Computed values

BiZnO3 [#146]
functional: DFT-r2SCAN
electron Frohlich coupling: 2.08
electron polaron binding: 115 meV
electron polaron mass: 1.8 m_e
hole Frohlich coupling: 3.22
hole polaron binding: 181 meV
hole polaron mass: 6.3 m_e

Cu2CdSnTe2S2 [#42]
functional: r2SCAN+rVV10
mean on site force constant (Cu): 58 N/m
mean on site force constant (Cd): 81 N/m
mean on site force constant (Sn): 169 N/m
mean on site force constant (Te): 128 N/m
mean on site force constant (S): 118 N/m

Tm(HCO2)3 [R3m]
functional: DFT-r2SCAN
strongest infrared line: 1602 cm-1
strongest infrared line's intensity: 3750 km/mol
total infrared intensity: 6972 km/mol
highest polar longitudinal frequency: 3081 cm-1

ZnInAlTe3Se [#1]
functional: r2SCAN and r2SCAN+rVV10
refractive indices for light polarised (at θ = 57° from z and φ = −131° from x): 2.722
refractive indices for light polarised (at θ = 33° from z and φ = 44° from x): 2.786
refractive indices for light polarised (at θ = 88° from z and φ = 137° from x): 2.849